Computed values

| compound | case | functional | remark | isotropic part of the ⁶⁷Zn hyperfine interaction [MHz] | zinc-67 principal hyperfine parameter A of smallest magnitude [MHz] | principal ⁶⁷Zn hyperfine coupling constant of intermediate magnitude [MHz] | principal ⁶⁷Zn HFCC (largest in magnitude) [MHz] |
|---|---|---|---|---|---|---|---|
| InGaZnO4 in the amorphous phase | Zn atom (neighbours O at 1.92, 1.96 and 1.97 Å; nearest metal Ga at 2.94 Å; 1.75 Å from the defect) with the most spin in its sphere at an O vacancy (charge +1; the missing O was bonded to 3 In and 1 Zn; nearest metals Zn at 1.8 Å, In at 2.2 Å, In at 2.4 Å, In at 2.5 Å and Zn at 3.0 Å) | LAK on r²SCAN geometries | not checked against measurements; a learned potential made the glass; the isotropic part lacks core polarization; this form is never the stable one in HSE06 | 315 | 303 | 304 | 337 |
| amorphous mixed oxide of indium, gallium and zinc in the atomic proportions 1:3:2 | Zn atom (neighbours O at 1.91, 1.94, 1.97 and 2.07 Å; nearest metal Zn at 2.81 Å; 4.31 Å from the defect) at an O vacancy (charge +1; the missing O was bonded to 2 Ga and 1 Zn; nearest metals Ga at 1.7 Å, Zn at 2.9 Å, Ga at 3.0 Å, Ga at 3.1 Å and Ga at 3.3 Å) | DFT (r2SCAN) | not checked against measurements; a learned potential made the glass; the isotropic part lacks core polarization; this form is never the stable one in HSE06 | 11.7 | 11.0 | 11.4 | 12.8 |